First-principles data

amorphous multicomponent oxide with In, Ga and Zn cations in a mole ratio of 1:4:1, O atom (bonded to 3 Ga; 2.90 Å from the defect) at an O vacancy holding one H (charge -1; as H on metal; the missing O was bonded to 2 Ga and 1 Zn; nearest metals Zn at 1.6 Å, Ga at 1.7 Å, Ga at 1.9 Å, Ga at 3.2 Å and Ga at 3.2 Å) | r²SCAN (remark: such values missed their lab check; a learned potential made the glass; metals trap two of the electrons, and in HSE06 such forms are almost never as stable as charge +1) | ¹⁷O quadrupolar coupling constant C_Q 4.18 MHz | electric field gradient asymmetry parameter 0.69
solid Mn(C10H27Si3)(C9H21Si2) (C10H27Si3 has SMILES C[Si](C)(C)[C-]([Si](C)(C)C)[Si](C)(C)C, C9H21Si2 has SMILES C[Si](C)(C)C=C[CH-][Si](C)(C)C), molecular solid, P-1, 2 f.u. per primitive cell | rev-vdW-DF2 (remark: this method missed its lab check on differences between like compounds) | ΔZPVE (solid → vapor) -2.6 kJ mol⁻¹